{"compound": "BH(ads) on Mo(110)", "system": "1.12 nm² cell", "method": "RPBE//rev-vdW-DF2", "remark": "at best metastable in rev-vdW-DF2", "mean formation energy per adsorbate (23.2 per nm², against BH3(g) and H2(g)) [eV]": -1.05}
{"compound": "surface-bound CH3C on the mixed Co/Si-terminated (100) plane of CoSi", "system": "1.17 nm² cell", "method": "optB88-vdW//rev-vdW-DF2", "remark": "not checked against measurements; the surface itself rearranges", "mean formation energy per adsorbate (8.5 per nm², against CH4(g) and H2(g)) [eV]": 2.38, "mean formation energy per adsorbate (10.2 per nm², against CH4(g) and H2(g)) [eV]": 2.58}
{"compound": "surface-bound OH on the mixed Al/Rh-terminated (110) plane of RhAl", "system": "1.01 nm² cell", "method": "RPBE//rev-vdW-DF2", "remark": "not checked against measurements; the surface itself rearranges; may be far too high, as forms that rebuild the surface were set aside", "mean formation energy per adsorbate (15.8 per nm², against H2O(g) and H2(g)) [eV]": -0.10}
{"compound": "NH* adlayer on hexagonal MoSi2(10-11) (Si termination)", "system": "1.07 nm² cell", "method": "r2SCAN+rVV10//rev-vdW-DF2", "remark": "not checked against measurements; the surface itself rearranges; at best metastable in rev-vdW-DF2", "mean formation energy per adsorbate (18.7 per nm², against NH3(g) and H2(g)) [eV]": -0.21}